formula, space group, system, functional, "average linear CTE (300–1600 K, MD with a universal MLIP) [ppm/°C]"
Nb4Pd5, "I4/mmm, #139", temperature: 1600, "PET-MAD, by classical dynamics", 12.5